Calculated properties

Compound, Space group, Theory, Remark, Energy of formation [eV/atom]
rhombohedral ordered ZnS0.5Se0.5, R-3m, DFT (PBEsol), -, -0.48
B6N5P, Amm2, PBE+D3(BJ), -, -0.80
CaCuSe2, P4/mmm, SevenNet-0 (machine-learned potential), -, -0.87
In8Te3Se3S2, P3m1, DFT-LDA, doubtful: it includes the strain energy of another functional's geometry, -0.40
MgCd4Se3Te2, R3m, PBE+D4, doubtful: it includes the strain energy of another functional's geometry, -0.58
GaAlNP, P-6m2, DFT (PBEsol), doubtful: it includes the strain energy of another functional's geometry, 0.05
trigonal ordered Ge0.25Si0.75O2, P3, DFT-LDA, -, -2.79
trigonal B2NP, P-3m1, DFT-LDA, -, 0.94